According to WC, WCr2PtP (P4/mmm, no. 123) has a net magnetic moment μ of 0.00 μ_B/atom.

At the r2SCAN level, MoPt3 (Pm-3m) (+1.5% biaxial strain in the (001) plane) shows a net magnetic moment μ of 0.53 μ_B/atom.

At the PBEsol level, CeCoSi (P4/nmm, no. 129) (under uniaxial strain of +1.5% in the [001] direction) shows a net magnetic moment μ of 0.39 μ_B/atom.

At the HISS level, Y3FeIn5 (P-62m, no. 189) (remark: not the ground state) shows a net magnetic moment μ of 0.36 μ_B/atom.